4H-zinc sulfide (No. 186), (10-10)-oriented surface, top layer ZnS, then Zn2S2, from the bulk band edges by r2SCAN meta-GGA -> E_vac − E_VBM 6.35 eV [measured: ZnS (phase not stated): ionisation energy 7.5 eV]